rearranged form of bare monoclinic ZrO2(001), after replacing 5.6 O per nm² by S, lateral cell area of 1.07 nm² by rev-vdW-DF2//r2SCAN+rVV10 (remark: a rebuilt layer, which a real surface needn't reach) => vacuum level offset between the modified and unmodified surfaces (modified minus unmodified), referenced to the bulk-like region of the slab 0.80 eV
Ir(100) with adsorbed CHCHO by RPBE//rev-vdW-DF2 (remark: the same calculation in rev-vdW-DF2 missed its lab check) => E<sub>f</sub> [CH<sub>4</sub>(g)/H<sub>2</sub>O(g)/H<sub>2</sub>(g) reference] 2.69 eV
wurtzite gallium nitride (P6<sub>3</sub>mc), B<sub>Ga</sub>-Cd<sub>Ga</sub> pair, charge 0, spin 1/2, about C1 symmetry, nucleus: Ga with 4 N at 1.94 to 2.00 Å, 3.28 Å from the atom with the most spin by DD-PBE0 on HSE06 geometries (remark: the isotropic part lacks core polarization) => Fermi contact term for ⁶⁹Ga -13.3 MHz, anisotropic part (A∥ − a<sub>iso</sub>)/2 of the ⁶⁹Ga hyperfine interaction 0.48 MHz
SiN:H (Si-rich, amorphous, H content 13 at.%, model Si<sub>52</sub>N<sub>56</sub>H<sub>16</sub>), reaction Si-N + HCl → Si-Cl + H-N of one molecule with one Si-N bond, at one 1.78 Å bond picked for a low transition state, with the attacked Si bonded to 3 N and 1 Si, and the leaving N to 3 Si at angles of 103° and 113° to the bond, with the molecule beside it, before it reacts by r2SCAN+rVV10 (remark: the glass is a bond-switching model) => QTAIM charge of the attacked Si center 2.71 e, q<sub>Bader</sub>(leaving N) -2.28 e, QTAIM charge of the molecule's Cl atom -0.38 e, AIM charge on the hydrogen atom being transferred 0.34 e
gaseous CoCp, name: (cyclopentadienyl)cobalt by binary-encounter-Bethe (BEB) theory on G0W0 levels//ωB97X-D3(BJ) (remark: not checked against measurements) => total electron-impact ionization cross section Q<sub>ion</sub>(8 eV) 0.236 Å², total electron-impact ionization cross section Q<sub>ion</sub>(10 eV) 1.08 Å², total electron-impact ionization cross section Q<sub>ion</sub>(12 eV) 2.06 Å², total electron-impact ionization cross section Q<sub>ion</sub>(15 eV) 3.98 Å², total electron-impact ionization cross section Q<sub>ion</sub>(20 eV) 7.30 Å², total electron-impact ionization cross section Q<sub>ion</sub>(30 eV) 12.1 Å²
gaseous Pt(acac)2, name: bis(acetylacetonato)platinum by binary-encounter-Bethe (BEB) theory on G0W0 levels//ωB97X-D3(BJ) (remark: not checked against measurements) => total electron-impact ionization cross section Q<sub>ion</sub>(50 eV) 37.6 Å², total electron-impact ionization cross section Q<sub>ion</sub>(70 eV) 40.1 Å², total electron-impact ionization cross section Q<sub>ion</sub>(100 eV) 39.4 Å², total electron-impact ionization cross section Q<sub>ion</sub>(200 eV) 31.9 Å², total electron-impact ionization cross section Q<sub>ion</sub>(500 eV) 19.1 Å², total electron-impact ionization cross section Q<sub>ion</sub>(1000 eV) 11.7 Å²
θ-alumina, V<sub>Al</sub> center, 4-coordinate Al site, mean Al–O bond length 1.77 Å, spin-only moments 2 μB (charge -1) and 1 μB (charge -2), charge -2 in a higher-lying local minimum by r2SCAN (remark: such values missed their lab check) => emission FWHM at 0 K for electron capture in charge state -1 0.62 eV, full width at half maximum of the emission band at 0 K for hole capture at charge -2 0.57 eV
BiSbTe3 (P2/m), Li on Sb's site, an ordered alloy, with the pure elements as reservoirs by HSE06 (remark: an unsure finite-size correction; not checked against measurements) => formation energy (E<sub>F</sub> = E<sub>g</sub>/2) -1.44 eV, stable charge state q at midgap E<sub>F</sub> -2 e, ΔE<sub>f</sub>(q = -2) with the Fermi energy at the VBM -0.80 eV
non-crystalline Ga-Zn oxide of metal composition Ga:Zn = 5:1, O atom (bonded to 3 Ga; 2.80 Å from the defect) at an O vacancy holding two H (charge 0; as two H on metals; the missing O was bonded to 3 Ga; nearest metals Ga at 1.8 Å, Ga at 2.1 Å, Ga at 2.2 Å, Ga at 3.1 Å and Zn at 3.4 Å) by HSE06 on r2SCAN geometries (remark: such values missed their lab check; a learned potential made the glass) => NQCC C_Q for ¹⁷O 4.93 MHz
amorphous 2:1:3 indium-gallium-zinc oxide, Zn atom (bonded to 4 O at 1.94 to 2.05 Å), undefected host, quenched structure no. 5 by r2SCAN (remark: such values missed their lab check; a learned potential made the glass) => C_Q(⁶⁷Zn) -13.8 MHz, quadrupolar asymmetry parameter η<sub>Q</sub> 0.21
reaction SiH(CH<sub>3</sub>)<sub>3</sub>* → SiH(CH<sub>3</sub>)<sub>2</sub>* + CH<sub>3</sub>* on Ru(0001) precovered with 2.5 acac per nm², 1.59 nm² cell, acac: acetylacetonate by rev-vdW-DF2 (remark: this method missed its lab check on clean surfaces' barriers; the saddle has no imaginary mode on a rigid slab; any barrier to entering the layer is left out; DFT didn't follow the whole path; an earlier saddle may be higher) => transition-state energy referenced to the vapour-phase reactant 0.28 eV
the aqueous cleavage of the Si-N bond of Si(NHSiH3)2(NH2)-NH2 (a cluster model of silicon nitride) by H2F3⁻, 3 further explicit waters, etchant at 1 mol/L, an alternative to the lowest path found, associative path by ωB97M-V/SMD//B3LYP-D4 (remark: this method missed its lab check; ωB97M-V's Si-N barriers are far below those from measured etch rates) => Gibbs free energy of activation ΔG‡ at 25 °C for the greatest climb from the reactants or any previously reached minimum 33.4 kJ mol⁻¹
H_i near the a-SiO<sub>2</sub>/1L-MoS<sub>2</sub> interface, 0.4 Å into the monolayer MoS2 from interface 1, bonded to 1 O at charge +1, bonded to 1 S at charge -1, Fermi level at the VBM of monolayer MoS2, against H2 molecules by HISS (remark: one site in one model; not checked against measurements) => formation energy of the defect with charge q = 0 1.42 eV, formation energy of the defect with charge q = -1 3.38 eV
V_Se+N near the a-Al<sub>2</sub>O<sub>3</sub>/1L-WSe<sub>2</sub> interface, at a depth of 1.6 Å in single-layer WSe<sub>2</sub> from interface 1 by HSE06+D3(BJ) (remark: one site in one model; includes a wider rearrangement of the stack; not checked against measurements) => passivation energy relative to molecular N<sub>2</sub>, E<sub>F</sub> at mid-gap of single-layer WSe<sub>2</sub>, negative when exothermic -2.14 eV, passivation reaction energy (negative if exothermic) from NH3, releasing 3/2 H2 (Fermi level at mid-gap of monolayer WSe2) -1.02 eV
non-crystalline In-Zn oxide of metal composition In:Zn = 5:1, O atom (bonded to 4 In; 3.91 Å from the defect) at interstitial H (charge -1; as a hydroxyl; nearest metals Zn at 2.5 Å, Zn at 2.6 Å, In at 2.7 Å, In at 2.7 Å and In at 2.8 Å) by r2SCAN (remark: such values missed their lab check; a learned potential made the glass; it may ionize in a larger cell; metals trap two of the electrons, and in HSE06 such forms are almost never as stable as charge +1) => NQCC C_Q for ¹⁷O 2.41 MHz, quadrupolar asymmetry parameter η<sub>Q</sub> 0.63
(0001)-oriented crystalline SiO<sub>2</sub> (α-quartz) with 9.7 geminal surface hydroxyls per nm², C atom (bonded to 2 H, and to O and Si of the surface) of intact adsorbed CH2, surface coverage 0.70 nm⁻² by PBEsol ΔSCF on r2SCAN+rVV10 geometries (remark: its lab check passed, but had no case like this; at best metastable, as a reacted form is lower) => C 1s core-level binding energy (CLBE, from the surface's pre-adsorption vacuum level, aligned to one measured peak) 291.56 eV
the aqueous cleavage of the Si-O bond of Si(OH)F2-OSi(OH)3 (a cluster model of SiO2) by F⁻ with NH4⁺, 3 further explicit waters, etchant at 1 mol/L, its parts already together, associative path by ωB97M-V/SMD//B3LYP-D4 (remark: this method missed its lab check) => E<sub>elec</sub>(RC) rel. to isolated reactants -78.0 kJ mol⁻¹, electronic energy of the first saddle point (Si–F bond formation) measured from the separated reactants -60.7 kJ mol⁻¹, electronic energy of INT1 (adduct) relative to the isolated reactants -104.1 kJ mol⁻¹, electronic energy change from the separated reactants to the second transition state, in which a new Si–O bond is formed -69.4 kJ mol⁻¹, relative electronic energy of the second intermediate (adduct, separated reactants set to zero) -86.7 kJ mol⁻¹, ΔE<sub>elec</sub> of the third TS (3 H transfers) relative to the isolated reactants -39.6 kJ mol⁻¹
magnesocene on pristine copper (100), 0.99 intact molecules per nm² by vdW-DF2 (remark: the same calculation in r2SCAN+rVV10 missed its lab check; at best metastable, as a reacted form is lower in r2SCAN+rVV10) => energy of adsorption, negative when adsorption is favorable -0.54 eV
bixbyite indium oxide (Ia-3), F<sub>i</sub> center, M<sub>tot</sub> = 1 μ_B at q = 0, M<sub>tot</sub> = 0 μ_B at q = -1 by r2SCAN (remark: one vibration describes it poorly; such barriers missed their lab check, and real ones can be far lower) => classical electron-capture energy barrier from the crossing of the configuration-coordinate curves, initial charge 0 0.00 eV
hydroxylated monoclinic HfO2(-111), with 2.3 terminal OH and 2.3 bridging OH per nm², band of the antisymmetric deformation of CH3 bonded to In (4 modes per cell) at the reacting site after the step O-H* + InMe3 → O-InMe2* + CH4, 1.3 nm² cell by r2SCAN+rVV10 (remark: such values missed their lab check in r2SCAN+rVV10; noisy force constants; the product may have lower forms) => lowest harmonic frequency in the band 1422 cm⁻¹, ω<sub>harm</sub> (highest mode of the band) 1456 cm⁻¹
HfZrO4 (P21), Re on Zr's site, an ordered alloy, in the growth that favours it most, with chemical potentials relative to the elements of 0 eV for Re and -6.31 eV for Zr by r2SCAN with HSE06 band edges (remark: not checked against measurements) => ΔE<sub>f</sub>(q = -3) with the Fermi energy at the VBM 15.03 eV, ΔE<sub>f</sub>(q = -4) with the Fermi energy at the VBM 19.89 eV, formation energy (E<sub>F</sub> = E<sub>g</sub>/2) 1.21 eV
AlN(0001) slab with a mixed top termination of 75% Al–OH and 25% Al–H<sub>2</sub>O, surface O atom (bonded to H and Al; accepting an H bond from O; level with the adsorbate-free surface's top heavy atom) beside reacted acetic acid (split into C2H3O2 (on Al) and H (on O)), surface coverage 1.00 nm⁻² by PBEsol ΔSCF on r2SCAN+rVV10 geometries (remark: its lab check passed, but had no case like this; the slab has an unscreened polarization field; the surface is metastable, as it has a lower form; the slab's own field lowers the top's lines by roughly 0.55 eV against the substrate's; other products may be lower) => O 1s core-level binding energy (CLBE, from the surface's pre-adsorption vacuum level, aligned to one measured peak) 536.16 eV
a single Rh adatom on Zn(0001) by transition-state theory on RPBE (remark: the same calculation in r2SCAN+rVV10 missed its lab check on barriers; the adatom is partly embedded, or the surface buckles under it; the prefactor is assumed, and may be tenfold off) => k<sub>hop</sub> per path along the easiest direction (T = 25 °C) 56000 s⁻¹, k<sub>hop</sub> per path along the easiest direction (T = 100 °C) 2.9e+06 s⁻¹, k<sub>hop</sub> per path along the easiest direction (T = 250 °C) 2.8e+08 s⁻¹, k<sub>hop</sub> per path along the easiest direction (T = 400 °C) 3.8e+09 s⁻¹
thermal ALD of MoSi2 on Si-terminated hexagonal MoSi2(10-11) from Mo((CH3)3CN)2(N(CH3)2)2, then Si3H8, doses: 10 Pa for 2 s then 100 Pa for 10 s, with 5 s purges by a mean-field microkinetic model on optB88-vdW//rev-vdW-DF2 (worse than guessing on published processes) (remark: this model missed its lab check; growth from the precursor alone may be false; the model has no sink for the precursor's carbon, so any that stays limits growth; saturation is unsure, as dense layers rebuild the surface; no growth of MoSi2, with solid SiC favoured; that may be false, as this functional puts deposition too far uphill) => net Mo gain per ALD cycle at a substrate temperature of 200 °C 0.00 atoms/nm², net Si gain per ALD cycle at a substrate temperature of 200 °C 0.00 atoms/nm², net Mo gain per ALD cycle at a substrate temperature of 400 °C 0.00 atoms/nm², net Si gain per ALD cycle at a substrate temperature of 400 °C 0.00 atoms/nm²